Computed values

Formula  Symmetry  Functional  Average volume per atom [Å^3/atom]
NiCu2 intermetallic  Fmmm  DFT (PBEsol)  11.0
TiSnO4  I-4m2  DFT (r2SCAN)  12.6